Computed values

Task: estimate the transition-state theory on ωB97M-V//r2SCAN+rVV10 result for the reaction O-[C4H12NSi]* + Ru(EtCp)2 → O-Ru(EtCp)* + [C4H12NSi]EtCp (Ru(EtCp)2 = bis(ethylcyclopentadienyl)ruthenium) at a full inhibitor layer of bis(dimethylamino)dimethylsilane (bound by SiMe2(NMe2)2 + H* → SiC4H12N* + C2H7N; 1.7 per nm²) on amorphous HfO$_2$ with 6.7×10¹⁴ OH/cm² (1.19 nm² cell, gas at 10 Pa) (remark: not checked against measurements; from a constrained structure, not a true saddle; one patch of a glass that a learned potential made; the final products' energy is unknown; with estimated vibrations).
Answer: log10 of the net rate per site in s⁻¹ at 150 °C, ignoring competing reactions -57.8, log10 of the net rate per site in s⁻¹ at 250 °C, ignoring competing reactions -47.1 and log10 of the net rate per site in s⁻¹ at 350 °C, ignoring competing reactions -39.8

Q: What does r2SCAN+rVV10 give for a (001) superlattice of rutile TiO2 and ZrO2 (2 and 1 cation planes in turn, stress-free, space group C2/c, the ideal rutile cell's axes a ≤ b) (remark: not checked against measurements; the rutile cell can't hold a distortion that may lower it; its symmetry isn't settled)?
A: The lattice constant a is 4.675 angstrom, the unit-cell dimension b is 4.675 angstrom, the c-axis lattice constant is 3.055 angstrom, the V/Z is 33.39 Å^3 and the largest absolute difference between a cell angle and 90° is 0.1 deg.

Q: What does HSE06 on r2SCAN geometries give for an O atom (bonded to 1 In and 2 Ga at 1.84 to 2.07 Å) in amorphous In-Ga-Zn-O (In:Ga:Zn = 2:3:1) (defect-free, quenched sample 2) (remark: such values missed their lab check; a learned potential made the glass)?
A: The ¹⁷O C_Q is 5.83 MHz.

Q: What does DFT (r2SCAN) give for an In atom (neighbours O at 2.11, 2.18, 2.24, 2.25 and 2.29 Å; H at 1.87 Å; nearest metal In at 3.07 Å; 1.87 Å from the defect) at an O vacancy holding two H (charge +2; as one H on metal and a hydroxyl; the missing O was bonded to 3 In; nearest metals In at 2.0 Å, In at 2.3 Å, In at 2.6 Å, In at 2.9 Å and In at 3.3 Å) in amorphous In-Ga-Zn-O (In:Ga:Zn = 5:1:6) (remark: such values missed their lab check, which had only other elements; a learned potential made the glass)?
A: The quadrupole coupling constant C_Q of ¹¹⁵In is 182 MHz and the electric field gradient asymmetry parameter is 0.40.

Q: What does CCSD(T)//ωB97X-D3(BJ) give for the gas-phase EI fragmentation pathway GeF$_2$Cl + e⁻ → GeFCl + F⁺ + 2e⁻ (remark: not checked against measurements)?
A: The 0 K thermochemical threshold energy is 20.37 eV.

Task: estimate the transition-state theory on optB88-vdW//r2SCAN+rVV10 (no better than guessing on published processes) result for the initial uptake of MoCl5 after the inhibitor butylphosphonic acid (100 Pa; a layer with a one-molecule gap in each cell wherever it stays) on bare Ru(0001) as against amorphous SiO$_2$ with 4.1 × 10¹⁴ OH/cm² (precursor at 10 Pa) (remark: r2SCAN+rVV10 missed its lab check on sticking probabilities; first steps on ideal surfaces, not a film's selectivity; one patch of a glass that a learned potential made; the slab has a lower form; this approach missed its lab check on selectivity).
Answer: log10 of the ratio of the uptake rate on Ru(0001) to that on SiO$_2$ at 250 °C 0.0

Q: What does optB88-vdW//r2SCAN+rVV10 give for the reaction BuNH2 → C4H10N* + H* (by N-H scission, with the H going to the surface's N; BuNH2 = butylamine) on TiN (100), bare (1.16 nm² cell) (remark: r2SCAN+rVV10 missed its lab check on barriers)?
A: The ΔE‡ (from the adsorbed state) is 1.10 eV and the E$_{TS}$ relative to the separated reactants is -0.23 eV.

Q: What does HISS give for O-deficient site (V_O) with added N close to the a-HfO$_2$/a-In$_3$GaZn$_2$O$_8$ interface (6.4 Å into the amorphous In3GaZn2O8 from interface 1) (remark: one site in one model; shallow levels aren't counted; includes a wider rearrangement of the stack)?
A: The stable charge state q at E$_F$ = E$_V$ (amorphous In$_3$GaZn$_2$O$_8$) is 3 e and the equilibrium charge state at E$_F$ = E$_C$ in a-In$_3$GaZn$_2$O$_8$ is -1 e.

Task: estimate the ωB97M-V/C-PCM//B3LYP-D4 result for H$_2$SO$_4$-mediated Si–N bond cleavage in the SiF$_3$-N(SiH$_3$)$_2$ cluster model of SiN_x in water (3 further explicit waters, etchant at 1 mol/L, its parts already together, associative path) (remark: this method missed its lab check).
Answer: free energy of the pre-reaction complex with respect to the isolated reactants at 25 °C 35.6 kJ/mol, Gibbs free energy of the first intermediate (adduct) relative to the separated reactants at 25 °C 47.2 kJ/mol, G$_{rel}$ of the 2nd TS (H transfer, 25 °C, reference: reactants at infinite separation) 50.7 kJ/mol, free energy of intermediate 2 (an adduct) with respect to the isolated reactants at 25 °C 31.7 kJ/mol, Gibbs energy ΔG at 25 °C of the third intermediate (an adduct) referenced to infinitely separated reactants 27.8 kJ/mol and Gibbs energy of the fourth transition state relative to the separated reactants (Si-O forms and H transfer, 25 °C) 50.0 kJ/mol

Q: What does DFT (r2SCAN) give for O trapped at a vacancy of Al in Ni2Al3 (space group P-3m1) (the lowest of the inequivalent Al sites, O next to 3 Al, one Ni atom moved from its own site to a site of Al) (remark: rough, from a coarse k-mesh)?
A: The relaxation volume ΔV$_{rel}$ is -2.6 Å^3.

Task: estimate the r2SCAN+rVV10 result for a rutile-based superlattice of TiO$_2$ and GeO$_2$ layered parallel to the (001) plane (2 and 2 cation planes in turn, stress-free, space group P-421m, the ideal rutile cell's axes a ≤ b) (remark: this method missed its lab check; undoped rutile TiO2 comes out much too soft).
Answer: soft-mode wavenumber along a 83 cm^-1, soft phonon frequency for polarization along b 83 cm^-1, wavenumber of the soft transverse optical phonon polarised along c 365 cm^-1, fractional soft-mode contribution to ε$_{ion}$ along a 0.81, proportion of the ionic dielectric response along b arising from the soft phonon 0.81 and soft-mode fraction of the ionic dielectric tensor component ε$_{ion}$,cc 0.97

Task: estimate the DFT (r2SCAN) result for an In atom (neighbours O at 2.07, 2.07, 2.11 and 2.20 Å; nearest metal Ga at 3.21 Å; 2.62 Å from the defect) at an O vacancy (charge +2; the missing O was bonded to 3 In; nearest metals In at 2.4 Å, In at 2.6 Å, In at 2.9 Å, Zn at 3.1 Å and In at 4.0 Å) in low-density amorphous structure of InGaZnO$_4$ at 4.75 grams per cubic centimetre (remark: not checked against measurements; a learned potential made the glass; without the cell's charged background, about 0.2 eV higher per unit of positive charge; with the core hole its sign may differ).
Answer: In 1s XPS binding energy shift (initial-state approximation) referenced to the mean of all In sites in the defect-free film 0.87 eV and initial-state contribution to the In 1s binding energy shift, referenced to the same atom with no defect present 0.89 eV

Q: What does ωB97M-V//ωB97X-D3(BJ) give for the gas-phase dissociation Mo(C2Me2)(CO)4⁺ → Mo(CO)4 + MeC≡CMe⁺ (C2Me2: 2-butyne) (remark: not checked against measurements)?
A: The E$_{diss}$ at 0 K is 3.90 eV.

Q: What does DFT (r2SCAN) give for an O atom (bonded to 3 In and 1 Ga; 3.02 Å from the defect) at an O vacancy holding one H (charge +1; as H on metal; the missing O was bonded to 3 In and 1 Ga; nearest metals In at 2.1 Å, In at 2.4 Å, In at 2.5 Å, Ga at 3.2 Å and Ga at 3.4 Å) in amorphous ternary oxide containing indium and gallium in a mole ratio of 3 to 1 (remark: such values missed their lab check; a learned potential made the glass; includes a lasting rearrangement of the glass)?
A: The ¹⁷O C_Q is -2.92 MHz and the electric field gradient asymmetry parameter is 0.71.

Q: What does ωB97X-D3(BJ) give for gaseous InCl2(StBu) (name: (tert-butanethiolato)dichloroindium)?
A: The Hirshfeld charge on In is 0.57 e, the net charge on each Cl atom from Hirshfeld population analysis is -0.26 e and the Hirshfeld charge on the tert-butanethiolato ligand is -0.07 e.

Q: What does hybrid DFT (HSE06) give for Bi on W's site in free-standing monolayer 2H-WSe2 (remark: such sites, shapes and spins missed their lab check)?
A: The d$_{NN}$(Bi–Se), q = -2 is 2.74 angstrom and the Bader charge on Bi (q = -2) is 1.15 e.

Q: What does HSE06+D3(BJ)//r2SCAN+rVV10 give for a 2-atom Ru cluster on hydroxylated α-Al2O3(0001), with 15.3 bridging OH per nm² (unreacted with the surface) (remark: the same calculation in r2SCAN+rVV10 missed its lab check)?
A: The energy of the heaped or upright form less the flat-lying form is -0.30 eV.

Q: What does PBE0-D3(BJ)//ωB97X-D3(BJ) give for gaseous InCl3(AsH3) (name: (arsine)trichloroindium) (remark: not checked against measurements)?
A: The ionization energy without geometry relaxation is 10.43 eV, the vertical electron affinity is 0.67 eV, the EA_ad (anion is a loosely bound fragment complex) is 1.97 eV and the vertical photodetachment energy of the anion (loosely associated fragments) is 3.45 eV.

Q: What does r2SCAN-D4//ωB97X-D3(BJ) give for the MoBr⁻ + Br dissociation channel of electron attachment to an isolated MoBr$_2$ molecule (remark: not checked against measurements)?
A: The 0 K thermochemical threshold energy is 2.06 eV.

Task: estimate the rev-vdW-DF2 result for the reaction SiCl2CH3* → CH3* + SiCl2* on Si-terminated NiSi2(111) (remark: not checked against measurements).
Answer: reaction energy with each species adsorbed separately 0.19 eV

Q: What does RPBE give for a near-interface Si dangling bond with three C back-bonds at nitrided SiO$_2$ on polar-face 4H-SiC (0.7 Å into the 4H-SiC from interface 1, the Si face, (0001), of 4H-SiC against nitrided SiO2, total charge 0, reaction: Si• + HF → Si-F + H) (remark: one path at one site in one model; the products have a lower arrangement; not checked against measurements)?
A: The final-state energy on the reaction path, measured from the unreacted neutral dangling bond and isolated HF is 0.53 eV.

Q: What does CCSD(T)//ωB97X-D3(BJ) give for gaseous SiH2F2 (name: difluorosilane) (remark: not checked against measurements; the ion is at best metastable)?
A: The vertical electron detachment energy of the anion is 1.50 eV.

Q: What does harmonic transition-state theory on optB88-vdW//rev-vdW-DF2 give for MoBr$_4$* → MoBr$_3$* + Br* on the Mo/N-terminated β-Mo$_2$N(001) surface (remark: the same calculation in rev-vdW-DF2 missed its lab check on barriers; it probably has a faster way to split; a reactant or product has no intact minimum)?
A: The log10(k$_1$/s⁻¹), forward step, T = 200 °C is 6.8, the log10(k$_1$/s⁻¹), forward step, T = 300 °C is 7.9, the log10(k$_1$/s⁻¹), forward step, T = 400 °C is 8.6 and the log10 of the reaction probability per incident gas molecule at 300 °C is 0.0.

Task: estimate the transition-state theory on CCSD(T)//PBE0-D3(BJ) result for the gas-phase reaction SnF4 + NH3 → SnF3(NH2) + HF (remark: not checked against measurements; the saddle lies below the separated products; the reactants first form a complex; the barrier from the reactants' complex may be much higher).
Answer: lg(k′/s⁻¹) at 200 °C and 100 Pa coreactant partial pressure, pseudo-first-order 3.1, lg(k′/s⁻¹) at 300 °C and 100 Pa coreactant partial pressure, pseudo-first-order 3.1 and lg(k′/s⁻¹) at 400 °C and 100 Pa coreactant partial pressure, pseudo-first-order 3.1